Relaxed structures from a DFT study of B on Ga's site next to Zn on Ga's site in GaN (P63mc)

They can include metastable forms and reference structures, such as a clean host or a free molecule. Learned potentials proposed many of the starting structures, and made any amorphous part.

A periodic cell (BGa148N150Zn, net moment 1 μB), relaxed in HSE06:
300
Lattice="15.9242 0 0 -7.9621 13.7908 0 0 0 15.534" pbc="T T T"
Ga 6.376 1.843 0.001
Ga 9.535 1.876 0.022
Zn -1.619 4.525 0.024
Ga 4.771 4.601 -0.001
Ga 7.94 4.609 0.007
Ga 11.125 4.574 0.023
Ga -3.166 7.341 0.002
Ga 9.565 7.337 0.001
Ga 6.364 7.359 -0.001
Ga -4.77 10.106 0
Ga -1.588 10.107 -0.002
Ga 1.602 10.134 0
Ga 6.383 12.804 0.002
Ga 0.011 12.874 0.008
Ga 3.236 12.928 0.03
B 12.28 2.072 0.16
N 12.628 1.882 1.653
N -0.015 1.848 1.935
N 3.175 1.84 1.948
N 1.587 4.599 1.949
N -6.375 12.872 1.945
N 6.352 12.876 1.936
N 6.36 1.842 1.954
N 9.525 1.85 1.961
N -1.604 4.596 2.031
N 4.77 4.6 1.953
N 7.946 4.604 1.959
N 11.119 4.608 1.964
N -3.192 7.359 1.958
N -0.007 7.357 1.952
N 3.179 7.359 1.952
N 6.363 7.36 1.953
N 9.548 7.358 1.954
N -4.781 10.115 1.953
N -1.596 10.115 1.954
N 1.59 10.121 1.953
N 4.772 10.117 1.951
N 7.956 10.118 1.95
N -3.188 12.872 1.952
N -0.005 12.875 1.958
N 3.181 12.877 1.965
Ga 14.285 0.95 2.468
Ga 12.731 3.695 2.539
Ga 1.578 0.921 2.58
Ga 4.766 0.92 2.587
Ga 7.942 0.919 2.599
Ga 11.124 0.929 2.551
Ga -0.017 3.695 2.585
Ga 3.173 3.682 2.584
Ga 6.357 3.681 2.594
Ga 9.534 3.691 2.603
Ga -1.599 6.426 2.587
Ga 1.582 6.436 2.584
Ga 4.769 6.439 2.588
Ga 7.955 6.443 2.593
Ga 11.144 6.446 2.594
Ga -3.187 9.192 2.589
Ga -0.003 9.19 2.585
Ga 3.178 9.195 2.589
Ga 6.364 9.196 2.588
Ga 9.552 9.197 2.588
Ga -1.598 11.95 2.59
Ga 4.768 11.949 2.593
Ga -4.781 11.952 2.586
Ga 1.584 11.952 2.593
Ga 7.958 11.959 2.583
N 1.58 0.92 4.531
N 4.771 0.92 4.541
N 7.955 0.92 4.548
N 11.145 0.93 4.504
N 14.294 0.938 4.45
N 0.001 3.677 4.544
N 3.18 3.679 4.539
N 6.364 3.678 4.546
N 9.542 3.681 4.549
N 12.719 3.661 4.509
N 1.587 6.437 4.541
N 4.773 6.438 4.542
N 7.957 6.438 4.546
N 11.142 6.437 4.547
N -3.189 9.196 4.545
N -0.002 9.197 4.542
N 3.181 9.197 4.542
N 6.364 9.197 4.54
N 9.549 9.196 4.541
N -4.782 11.953 4.538
N -1.596 11.953 4.544
N 1.587 11.956 4.544
N 4.77 11.953 4.537
N 7.953 11.959 4.532
N -1.599 6.445 4.552
Ga -0.022 1.84 5.143
Ga -1.605 4.595 5.147
Ga 6.358 12.891 5.144
Ga 3.175 1.841 5.171
Ga 6.362 1.84 5.183
Ga 9.55 1.842 5.173
Ga 12.728 1.844 5.167
Ga 1.586 4.597 5.176
Ga 4.77 4.599 5.177
Ga 7.953 4.601 5.186
Ga 11.142 4.595 5.171
Ga -3.187 7.357 5.184
Ga -0.007 7.355 5.18
Ga 3.178 7.356 5.176
Ga 6.364 7.357 5.179
Ga 9.551 7.356 5.182
Ga -4.78 10.114 5.177
Ga -1.595 10.112 5.179
Ga 1.588 10.115 5.18
Ga 4.772 10.115 5.179
Ga 7.956 10.117 5.173
Ga -6.374 12.873 5.168
Ga -3.189 12.872 5.177
Ga -0.005 12.872 5.184
Ga 3.179 12.88 5.165
N -0.009 1.834 7.106
N 3.184 1.838 7.123
N 6.37 1.838 7.136
N 9.556 1.838 7.128
N 12.736 1.836 7.119
N -1.602 4.593 7.112
N 1.588 4.597 7.13
N 4.775 4.597 7.131
N 7.962 4.596 7.139
N 11.145 4.593 7.128
N -3.188 7.353 7.139
N -0.004 7.355 7.135
N 3.182 7.357 7.13
N 6.367 7.356 7.132
N 9.554 7.353 7.135
N -4.778 10.112 7.13
N -1.593 10.113 7.133
N 1.591 10.117 7.135
N 4.775 10.116 7.131
N 7.96 10.112 7.126
N -6.37 12.87 7.12
N -3.185 12.871 7.13
N 0.001 12.873 7.138
N 3.182 12.878 7.12
N 6.366 12.877 7.105
Ga 1.588 0.919 7.748
Ga 7.96 11.953 7.749
Ga 4.775 0.919 7.765
Ga 7.964 0.921 7.773
Ga 11.146 0.92 7.766
Ga 14.33 0.919 7.755
Ga -0.011 3.678 7.752
Ga 3.181 3.677 7.763
Ga 6.366 3.678 7.77
Ga 9.557 3.676 7.774
Ga 12.739 3.678 7.763
Ga -1.595 6.426 7.768
Ga 1.589 6.436 7.766
Ga 4.773 6.436 7.766
Ga 7.96 6.436 7.77
Ga 11.146 6.43 7.772
Ga -3.185 9.191 7.768
Ga -0.001 9.193 7.77
Ga 3.182 9.194 7.768
Ga 6.368 9.195 7.764
Ga 9.555 9.192 7.765
Ga -4.778 11.95 7.763
Ga -1.593 11.951 7.769
Ga 1.595 11.955 7.772
Ga 4.774 11.958 7.756
N 1.6 0.915 9.701
N 4.783 0.917 9.719
N 7.973 0.922 9.731
N 11.152 0.921 9.721
N 14.338 0.913 9.708
N -0.008 3.68 9.711
N 3.185 3.676 9.714
N 6.37 3.677 9.722
N 9.56 3.672 9.734
N 12.74 3.669 9.718
N -1.593 6.42 9.727
N 1.592 6.436 9.717
N 4.776 6.436 9.719
N 7.962 6.434 9.723
N 11.149 6.421 9.728
N -3.181 9.189 9.721
N 0.003 9.193 9.724
N 3.184 9.195 9.722
N 6.369 9.194 9.718
N 9.559 9.186 9.719
N -4.772 11.948 9.716
N 7.968 11.945 9.703
N -1.587 11.951 9.723
N 1.603 11.958 9.731
N 4.772 11.955 9.715
Ga 0.013 1.84 10.331
Ga 3.189 1.838 10.348
Ga 12.748 1.834 10.344
Ga 1.589 4.596 10.348
Ga 7.967 10.107 10.348
Ga -6.365 12.869 10.343
Ga 6.376 12.86 10.334
Ga 6.374 1.839 10.357
Ga 9.567 1.836 10.376
Ga -1.602 4.583 10.386
Ga 4.775 4.597 10.355
Ga 7.963 4.595 10.357
Ga 11.159 4.584 10.379
Ga -3.182 7.348 10.359
Ga -0.003 7.349 10.359
Ga 9.559 7.347 10.358
Ga 3.182 7.354 10.356
Ga 6.369 7.354 10.355
Ga -4.773 10.108 10.355
Ga -1.591 10.109 10.36
Ga 1.593 10.115 10.362
Ga 4.777 10.114 10.351
Ga -3.181 12.869 10.355
Ga 0.004 12.871 10.361
Ga 3.19 12.884 10.376
N 0.025 1.833 12.275
N 3.197 1.838 12.302
N 6.384 1.838 12.312
N 9.587 1.833 12.345
N 12.771 1.813 12.297
N 1.594 4.598 12.295
N 4.778 4.597 12.307
N 7.963 4.595 12.311
N 11.168 4.567 12.343
N -3.185 7.347 12.306
N -0.003 7.349 12.307
N 9.564 7.339 12.313
N 3.184 7.357 12.308
N 6.37 7.354 12.309
N -4.772 10.107 12.307
N -1.589 10.11 12.312
N 1.596 10.125 12.317
N 4.778 10.116 12.307
N 7.971 10.1 12.302
N 6.383 12.846 12.285
N -6.36 12.864 12.298
N -3.177 12.869 12.308
N 0.009 12.872 12.315
N 3.198 12.906 12.349
N -1.623 4.563 12.354
Ga 1.607 0.915 12.932
Ga 4.787 0.917 12.941
Ga 7.976 0.918 12.946
Ga 14.365 0.903 12.869
Ga 3.182 3.679 12.942
Ga 6.368 3.679 12.945
Ga 1.588 6.433 12.944
Ga 4.775 6.436 12.944
Ga 7.963 6.435 12.945
Ga 11.161 6.418 12.948
Ga -3.18 9.183 12.948
Ga 3.185 9.194 12.944
Ga 6.372 9.192 12.94
Ga 9.565 9.181 12.941
Ga -4.768 11.945 12.94
Ga -1.585 11.947 12.946
Ga 7.978 11.938 12.93
Ga 4.786 11.952 12.94
Ga 11.201 0.957 13.005
Ga 12.732 3.601 13.033
Ga 0.007 3.67 12.953
Ga 9.551 3.682 12.957
Ga -1.597 6.421 12.972
Ga 0.003 9.188 12.95
Ga 1.605 11.964 12.957
N 14.575 0.779 14.795
N 1.626 0.898 14.886
N 4.795 0.916 14.895
N 7.989 0.922 14.902
N 0.055 3.646 14.866
N 3.195 3.679 14.894
N 6.364 3.678 14.899
N 9.522 3.69 14.907
N 1.591 6.439 14.895
N 4.775 6.441 14.898
N 7.959 6.441 14.899
N 11.162 6.398 14.903
N -1.607 6.454 14.888
N -3.185 9.193 14.9
N 0.015 9.207 14.902
N 3.185 9.201 14.897
N 6.368 9.198 14.895
N 9.566 9.176 14.896
N -4.765 11.944 14.894
N 7.985 11.926 14.886
N -1.577 11.954 14.9
N 1.636 12.005 14.912
N 4.778 11.959 14.895
N 11.324 1.076 15.029
N 12.598 3.353 15.013
Ga 3.202 1.843 15.527
Ga 0.067 1.88 15.53
Ga 1.581 4.596 15.523
Ga -0.023 7.338 15.527
Ga 3.174 7.357 15.532
Ga 4.772 10.111 15.532
Ga 7.974 10.089 15.532
Ga -6.354 12.862 15.527
Ga -3.176 12.867 15.532

A periodic cell (BGa148N150Zn, charge -1), relaxed in HSE06:
300
Lattice="15.9242 0 0 -7.9621 13.7908 0 0 0 15.534" pbc="T T T"
Zn -1.627 4.529 0.001
Ga 11.193 4.5 -0.001
Ga 4.779 4.593 -0.001
Ga 7.968 4.592 0.001
Ga 6.375 7.355 -0.001
Ga -4.78 10.114 0.001
Ga 4.778 10.116 0
Ga -6.386 12.88 0.001
Ga -3.188 12.873 -0.001
Ga 0.011 12.877 0.001
Ga 3.231 12.925 0.003
Ga 6.316 12.94 -0.001
N 12.729 1.836 1.675
N -0.008 1.842 1.947
N 3.179 1.837 1.95
N 9.556 1.84 1.947
N 11.144 4.589 1.949
N 6.362 12.874 1.947
N 6.371 1.837 1.951
N -1.592 4.595 2.024
N 1.596 4.598 1.953
N 4.779 4.596 1.955
N 7.96 4.596 1.954
N -3.186 7.358 1.954
N -0.001 7.357 1.952
N 3.185 7.356 1.954
N 6.371 7.355 1.954
N 9.558 7.352 1.951
N -4.78 10.115 1.955
N -1.594 10.115 1.953
N 1.594 10.119 1.953
N 4.778 10.111 1.953
N 7.96 10.117 1.951
N -6.373 12.871 1.954
N -3.187 12.871 1.953
N -0.001 12.871 1.953
N 3.188 12.871 1.95
Ga 11.181 0.941 2.51
Ga 14.293 0.946 2.504
Ga 12.753 3.647 2.504
Ga 1.577 0.924 2.577
Ga 4.773 0.921 2.582
Ga 7.969 0.92 2.581
Ga -0.012 3.688 2.579
Ga 3.179 3.679 2.584
Ga 6.37 3.676 2.588
Ga 9.557 3.678 2.582
Ga -1.596 6.418 2.58
Ga 1.586 6.433 2.582
Ga 4.776 6.435 2.586
Ga 7.965 6.434 2.587
Ga 11.156 6.425 2.577
Ga -3.186 9.189 2.585
Ga 0 9.19 2.582
Ga 3.183 9.194 2.587
Ga 6.37 9.194 2.587
Ga 9.554 9.192 2.583
Ga -4.782 11.953 2.588
Ga -1.593 11.951 2.586
Ga 1.596 11.957 2.583
Ga 4.777 11.951 2.584
Ga 7.955 11.96 2.58
N 1.588 0.918 4.535
N 4.776 0.92 4.54
N 7.963 0.919 4.537
N 11.16 0.926 4.488
N 14.313 0.928 4.486
N 0.009 3.674 4.545
N 3.186 3.677 4.542
N 6.37 3.676 4.543
N 9.55 3.677 4.535
N 12.73 3.654 4.498
N -1.595 6.443 4.549
N 1.592 6.436 4.542
N 4.778 6.436 4.542
N 7.962 6.435 4.543
N 11.147 6.432 4.537
N -3.187 9.195 4.543
N 0.001 9.196 4.541
N 3.185 9.195 4.542
N 6.369 9.194 4.543
N 9.552 9.193 4.54
N 4.776 11.949 4.535
N -4.78 11.953 4.543
N -1.593 11.953 4.542
N 1.593 11.955 4.538
N 7.958 11.954 4.536
Ga -1.601 4.589 5.138
Ga -0.013 1.838 5.153
Ga 3.179 1.838 5.173
Ga 6.371 1.837 5.175
Ga 9.565 1.836 5.154
Ga 12.737 1.84 5.163
Ga 1.589 4.595 5.176
Ga 4.776 4.595 5.176
Ga 7.964 4.595 5.177
Ga 11.155 4.586 5.154
Ga -3.185 7.353 5.175
Ga -0.004 7.354 5.175
Ga 3.182 7.354 5.175
Ga 6.37 7.354 5.177
Ga 9.558 7.351 5.174
Ga -4.779 10.113 5.176
Ga -1.593 10.112 5.175
Ga 1.592 10.116 5.175
Ga 4.776 10.115 5.177
Ga 7.961 10.116 5.175
Ga -6.374 12.874 5.173
Ga -3.186 12.872 5.176
Ga 0.001 12.872 5.175
Ga 3.187 12.882 5.154
Ga 6.365 12.884 5.152
N -0.006 1.835 7.114
N 3.182 1.837 7.129
N 6.37 1.837 7.131
N 9.557 1.837 7.114
N 12.738 1.836 7.118
N -1.597 4.593 7.108
N 1.591 4.595 7.133
N 4.778 4.596 7.131
N 7.964 4.594 7.133
N 11.147 4.593 7.116
N -3.188 7.354 7.133
N -0.001 7.355 7.132
N 3.185 7.356 7.13
N 6.37 7.355 7.132
N 9.555 7.354 7.131
N -4.779 10.113 7.131
N -1.593 10.114 7.131
N 1.592 10.115 7.131
N 4.777 10.116 7.133
N 7.962 10.115 7.131
N -6.373 12.872 7.13
N -3.186 12.871 7.132
N 0 12.872 7.131
N 3.185 12.874 7.114
N 6.368 12.874 7.113
Ga 1.585 0.922 7.764
Ga 4.775 0.92 7.768
Ga 7.967 0.921 7.766
Ga 11.146 0.919 7.758
Ga 14.331 0.919 7.757
Ga -0.01 3.675 7.759
Ga 3.182 3.676 7.766
Ga 6.37 3.676 7.767
Ga 9.562 3.673 7.764
Ga 12.741 3.678 7.755
Ga -1.594 6.426 7.761
Ga 1.591 6.435 7.765
Ga 4.777 6.435 7.767
Ga 7.964 6.434 7.768
Ga 11.147 6.428 7.766
Ga -3.186 9.191 7.767
Ga -0.001 9.193 7.767
Ga 3.184 9.194 7.767
Ga 6.37 9.195 7.767
Ga 9.554 9.192 7.768
Ga -4.78 11.952 7.766
Ga -1.593 11.952 7.767
Ga 1.597 11.955 7.765
Ga 4.777 11.959 7.762
Ga 7.956 11.956 7.764
N 1.585 0.922 9.72
N 4.776 0.92 9.723
N 7.968 0.922 9.723
N 11.145 0.917 9.708
N 14.33 0.917 9.705
N -0.008 3.674 9.719
N 3.185 3.675 9.719
N 6.371 3.676 9.721
N 9.561 3.672 9.724
N 12.739 3.676 9.705
N -1.593 6.426 9.719
N 1.593 6.436 9.716
N 4.778 6.435 9.72
N 7.964 6.434 9.722
N 11.146 6.425 9.722
N -3.186 9.193 9.719
N 0 9.195 9.72
N 3.184 9.195 9.72
N 6.37 9.194 9.721
N 9.553 9.192 9.723
N -4.78 11.952 9.721
N -1.592 11.953 9.721
N 1.598 11.956 9.722
N 4.777 11.959 9.723
N 7.955 11.955 9.722
Ga 12.739 1.839 10.338
Ga -0.014 1.836 10.368
Ga 3.179 1.838 10.36
Ga 6.372 1.837 10.36
Ga 9.566 1.834 10.371
Ga -1.603 4.588 10.379
Ga 1.587 4.595 10.352
Ga 4.776 4.595 10.357
Ga 7.967 4.593 10.356
Ga 11.16 4.586 10.374
Ga -3.184 7.35 10.357
Ga 9.559 7.35 10.361
Ga -0.003 7.351 10.357
Ga 3.183 7.354 10.357
Ga 6.37 7.354 10.357
Ga -4.777 10.112 10.359
Ga -1.593 10.111 10.359
Ga 1.592 10.115 10.359
Ga 4.776 10.117 10.355
Ga 7.962 10.116 10.36
Ga -6.374 12.874 10.358
Ga -3.187 12.871 10.358
Ga 0.002 12.872 10.358
Ga 3.186 12.883 10.37
Ga 6.366 12.884 10.37
N -0.027 1.826 12.321
N 3.175 1.836 12.314
N 6.375 1.835 12.315
N 9.577 1.829 12.332
N 12.737 1.831 12.264
N -1.615 4.578 12.332
N 1.593 4.598 12.297
N 4.779 4.595 12.309
N 7.967 4.593 12.308
N 11.168 4.576 12.331
N 9.562 7.348 12.315
N -3.189 7.354 12.302
N -0.001 7.353 12.303
N 3.186 7.356 12.309
N 6.372 7.354 12.31
N -4.779 10.114 12.31
N -1.593 10.112 12.311
N 1.594 10.12 12.313
N 4.778 10.116 12.308
N 7.962 10.119 12.315
N -6.374 12.872 12.31
N -3.187 12.871 12.311
N 0.001 12.872 12.311
N 3.189 12.893 12.33
N 6.363 12.893 12.331
Ga 4.773 0.92 12.949
Ga 3.178 3.679 12.948
Ga 6.372 3.677 12.947
Ga 1.587 6.432 12.946
Ga 4.777 6.435 12.947
Ga 7.966 6.432 12.947
Ga -3.186 9.186 12.949
Ga 3.184 9.195 12.946
Ga 6.37 9.195 12.946
Ga 9.556 9.191 12.949
Ga -4.783 11.953 12.947
Ga -1.592 11.951 12.947
Ga 4.777 11.954 12.949
Ga 1.571 0.923 12.955
Ga 7.976 0.919 12.952
Ga 11.196 0.945 13
Ga 14.282 0.949 12.998
Ga 12.744 3.61 13.026
Ga -0.001 3.677 12.963
Ga 9.562 3.676 12.953
Ga -1.598 6.426 12.967
Ga 11.16 6.417 12.954
Ga 0 9.189 12.95
Ga 1.599 11.962 12.952
Ga 7.953 11.964 12.952
N 1.541 0.918 14.905
N 4.775 0.923 14.902
N 8.008 0.926 14.905
N 0.058 3.649 14.869
N 3.196 3.678 14.898
N 6.374 3.676 14.898
N 9.544 3.675 14.897
N 1.594 6.437 14.896
N 4.78 6.437 14.9
N 7.966 6.433 14.899
N 11.169 6.378 14.906
N -1.603 6.469 14.881
N -3.195 9.199 14.901
N 0.011 9.208 14.901
N 3.188 9.197 14.898
N 6.37 9.195 14.898
N 9.55 9.189 14.903
N 4.777 11.948 14.896
N -4.789 11.957 14.901
N -1.588 11.958 14.901
N 1.623 11.99 14.904
N 7.925 11.989 14.905
N 11.358 1.025 14.983
N 14.093 1.048 14.979
N 12.674 3.348 14.97
Ga 3.157 1.841 15.527
Ga 6.386 1.838 15.531
Ga 9.631 1.85 15.532
Ga -0.087 1.875 15.529
B 12.714 1.851 15.516
Ga 1.577 4.587 15.527
Ga -3.17 7.337 15.53
Ga -0.021 7.338 15.525
Ga 9.575 7.33 15.531
Ga 3.179 7.354 15.532
Ga -1.592 10.109 15.531
Ga 1.602 10.132 15.532
Ga 7.953 10.13 15.531

A periodic cell (BGa148N150Zn, net moment 1 μB), relaxed in DD-r2SCAN (18.4% exact exchange):
300
Lattice="15.8551 0 0 -7.9275 13.7309 0 0 0 15.4707" pbc="T T T"
Ga 6.348 1.835 0.002
Ga 9.493 1.867 0.022
Zn -1.614 4.506 0.023
Ga 4.75 4.581 0
Ga 7.906 4.59 0.008
Ga 11.077 4.556 0.023
Ga -3.152 7.31 0.003
Ga 3.161 7.326 -0.001
Ga 6.337 7.327 0
Ga 9.524 7.306 0.002
Ga -4.749 10.063 0
Ga -1.582 10.064 -0.001
Ga 1.594 10.091 0
Ga 4.751 10.067 -0.001
Ga 6.353 12.749 0.004
Ga -3.163 12.812 -0.001
Ga 0.01 12.818 0.008
Ga 3.221 12.872 0.03
B 12.23 2.063 0.159
N 12.577 1.872 1.651
N -0.015 1.84 1.928
N 3.161 1.832 1.94
N 6.332 1.834 1.946
N 1.581 4.58 1.941
N 4.749 4.581 1.946
N -0.006 7.326 1.945
N 3.165 7.328 1.945
N 6.336 7.329 1.945
N 9.506 7.326 1.946
N -4.761 10.072 1.946
N -1.589 10.072 1.946
N 1.583 10.078 1.945
N 4.751 10.074 1.943
N 7.921 10.075 1.943
N -6.348 12.817 1.938
N -3.175 12.817 1.944
N 6.324 12.821 1.93
N 9.485 1.842 1.953
N -1.597 4.577 2.022
N 7.911 4.585 1.951
N 11.071 4.588 1.955
N -3.179 7.328 1.95
N -0.005 12.82 1.95
N 3.167 12.821 1.957
Ga 11.076 0.925 2.543
Ga 14.222 0.947 2.46
Ga 12.677 3.679 2.531
Ga 1.571 0.918 2.57
Ga 4.745 0.917 2.577
Ga 7.908 0.916 2.589
Ga -0.016 3.68 2.575
Ga 3.16 3.667 2.574
Ga 6.329 3.666 2.584
Ga 9.493 3.675 2.593
Ga -1.592 6.399 2.577
Ga 1.575 6.409 2.574
Ga 4.748 6.411 2.578
Ga 7.92 6.415 2.583
Ga 11.096 6.419 2.585
Ga -3.173 9.153 2.579
Ga -0.004 9.151 2.575
Ga 3.164 9.155 2.579
Ga 6.337 9.157 2.578
Ga 9.51 9.157 2.578
Ga -4.76 11.901 2.576
Ga -1.591 11.899 2.581
Ga 1.576 11.901 2.583
Ga 4.747 11.897 2.583
Ga 7.924 11.908 2.574
N 14.232 0.935 4.433
N 1.573 0.916 4.513
N 4.75 0.917 4.522
N 7.921 0.917 4.53
N 11.097 0.926 4.487
N 12.663 3.646 4.491
N 0 3.662 4.525
N 3.166 3.664 4.521
N 6.336 3.663 4.528
N 9.5 3.665 4.53
N -1.593 6.417 4.533
N 1.58 6.41 4.523
N 4.752 6.411 4.524
N 7.922 6.411 4.528
N 11.094 6.41 4.529
N -3.175 9.157 4.526
N -0.002 9.157 4.524
N 3.167 9.158 4.524
N 6.336 9.158 4.522
N 9.507 9.157 4.523
N -4.761 11.902 4.52
N -1.589 11.902 4.526
N 1.58 11.905 4.526
N 4.749 11.902 4.52
N 7.918 11.908 4.514
Ga -0.022 1.832 5.123
Ga 12.673 1.837 5.147
Ga -1.598 4.576 5.127
Ga -6.346 12.818 5.148
Ga 3.165 12.824 5.145
Ga 6.331 12.836 5.124
Ga 3.162 1.834 5.15
Ga 6.334 1.833 5.162
Ga 9.508 1.835 5.153
Ga 1.579 4.578 5.156
Ga 4.749 4.579 5.157
Ga 7.918 4.581 5.166
Ga 11.094 4.576 5.151
Ga -3.174 7.325 5.163
Ga -0.007 7.324 5.159
Ga 3.164 7.325 5.156
Ga 6.336 7.326 5.158
Ga 9.51 7.325 5.161
Ga -4.76 10.071 5.156
Ga -1.588 10.069 5.158
Ga 1.581 10.072 5.16
Ga 4.751 10.071 5.158
Ga 7.922 10.074 5.153
Ga -3.175 12.817 5.157
Ga -0.006 12.817 5.164
N -0.01 1.827 7.077
N 3.17 1.831 7.095
N 6.342 1.831 7.107
N 9.514 1.831 7.099
N 12.681 1.829 7.091
N -1.595 4.574 7.083
N 1.581 4.577 7.101
N 4.754 4.578 7.102
N 7.927 4.576 7.11
N 11.096 4.574 7.099
N -3.175 7.321 7.11
N -0.004 7.324 7.106
N 3.168 7.326 7.101
N 6.34 7.324 7.103
N 9.512 7.322 7.106
N -4.758 10.069 7.101
N -1.587 10.07 7.104
N 1.584 10.074 7.106
N 4.754 10.073 7.102
N 7.926 10.069 7.097
N -6.342 12.814 7.091
N -3.171 12.816 7.102
N 0 12.818 7.11
N 3.168 12.823 7.092
N 6.338 12.822 7.076
Ga 1.581 0.916 7.717
Ga 4.754 0.915 7.734
Ga 7.93 0.918 7.742
Ga 11.097 0.917 7.736
Ga 14.268 0.916 7.724
Ga -0.011 3.663 7.721
Ga 3.167 3.662 7.732
Ga 6.338 3.663 7.739
Ga 9.515 3.661 7.743
Ga 12.683 3.663 7.732
Ga -1.588 6.399 7.737
Ga 1.582 6.409 7.735
Ga 4.753 6.409 7.735
Ga 7.925 6.409 7.739
Ga 11.097 6.402 7.741
Ga -3.172 9.152 7.737
Ga -0.002 9.153 7.739
Ga 3.168 9.155 7.737
Ga 6.34 9.156 7.734
Ga 9.513 9.153 7.734
Ga -4.757 11.899 7.732
Ga -1.586 11.899 7.738
Ga 1.588 11.904 7.741
Ga 4.753 11.907 7.725
Ga 7.925 11.902 7.718
N 1.593 0.912 9.662
N 4.762 0.914 9.68
N 7.938 0.919 9.692
N 11.103 0.917 9.682
N 14.275 0.909 9.669
N -0.008 3.664 9.671
N 3.171 3.661 9.675
N 6.342 3.662 9.683
N 9.519 3.657 9.695
N 12.685 3.654 9.678
N -1.586 6.393 9.687
N 1.585 6.409 9.677
N 4.755 6.409 9.68
N 7.928 6.407 9.684
N 11.1 6.394 9.689
N -3.168 9.15 9.681
N 9.517 9.147 9.68
N 0.002 9.154 9.684
N 3.17 9.155 9.682
N 6.342 9.154 9.679
N -4.752 11.897 9.677
N -1.58 11.899 9.684
N 1.596 11.907 9.691
N 4.751 11.904 9.676
N 7.933 11.894 9.664
Ga 0.012 1.833 10.29
Ga 3.175 1.831 10.307
Ga 6.346 1.831 10.316
Ga 9.525 1.829 10.335
Ga 12.692 1.827 10.303
Ga -1.596 4.565 10.344
Ga 1.582 4.577 10.306
Ga 4.754 4.577 10.313
Ga 7.929 4.576 10.316
Ga 11.11 4.565 10.337
Ga -3.168 7.317 10.317
Ga -0.003 7.318 10.317
Ga 3.168 7.323 10.314
Ga 6.341 7.322 10.314
Ga 9.518 7.316 10.317
Ga -4.752 10.065 10.313
Ga -1.584 10.066 10.318
Ga 1.586 10.072 10.32
Ga 4.756 10.07 10.31
Ga 7.932 10.064 10.307
Ga -6.338 12.814 10.302
Ga -3.168 12.814 10.313
Ga 0.004 12.815 10.319
Ga 3.176 12.828 10.334
Ga 6.348 12.805 10.293
N 0.024 1.826 12.225
N 12.714 1.807 12.247
N 1.587 4.579 12.245
N -6.333 12.809 12.249
N 6.355 12.792 12.236
N 3.183 1.831 12.252
N 6.356 1.83 12.262
N 9.544 1.826 12.295
N -1.615 4.544 12.303
N 11.12 4.548 12.293
N 4.757 4.578 12.257
N 7.929 4.576 12.261
N -3.172 7.317 12.256
N -0.003 7.318 12.257
N 3.17 7.326 12.259
N 6.342 7.323 12.259
N 9.522 7.309 12.263
N -4.751 10.064 12.257
N -1.583 10.067 12.262
N 1.589 10.081 12.267
N 4.757 10.073 12.257
N 7.936 10.057 12.253
N -3.163 12.813 12.258
N 0.008 12.817 12.265
N 3.184 12.851 12.299
Ga 14.301 0.901 12.817
Ga 1.599 0.912 12.881
Ga 4.765 0.914 12.889
Ga 7.94 0.915 12.894
Ga 0.007 3.655 12.901
Ga 3.168 3.664 12.89
Ga 6.34 3.663 12.893
Ga 9.51 3.667 12.905
Ga -1.59 6.394 12.92
Ga 1.581 6.405 12.892
Ga 4.754 6.409 12.893
Ga 7.928 6.408 12.893
Ga 11.113 6.392 12.896
Ga -3.166 9.143 12.896
Ga 0.003 9.148 12.898
Ga 9.523 9.142 12.889
Ga 3.171 9.155 12.892
Ga 6.344 9.153 12.888
Ga -4.748 11.894 12.888
Ga -1.579 11.896 12.894
Ga 1.597 11.913 12.905
Ga 4.765 11.901 12.888
Ga 7.942 11.887 12.878
Ga 11.151 0.953 12.952
Ga 12.677 3.588 12.979
N 14.507 0.778 14.737
N 1.617 0.896 14.826
N 4.773 0.912 14.835
N 7.953 0.918 14.842
N 0.055 3.632 14.806
N 3.18 3.664 14.834
N 6.337 3.663 14.838
N 9.481 3.674 14.847
N -1.6 6.426 14.828
N 1.584 6.412 14.834
N 4.754 6.413 14.838
N 7.924 6.414 14.839
N 11.114 6.372 14.843
N 9.524 9.137 14.836
N -3.172 9.154 14.84
N 0.014 9.167 14.842
N 3.171 9.161 14.837
N 6.34 9.159 14.835
N -4.746 11.893 14.834
N -1.571 11.902 14.84
N 4.757 11.907 14.834
N 7.948 11.876 14.827
N 12.546 3.343 14.95
N 1.628 11.953 14.852
N 11.273 1.069 14.966
Ga 3.187 1.836 15.465
Ga 0.066 1.875 15.469
Ga 1.573 4.577 15.461
Ga -0.023 7.306 15.464
Ga 7.939 10.047 15.469
Ga -6.328 12.807 15.465
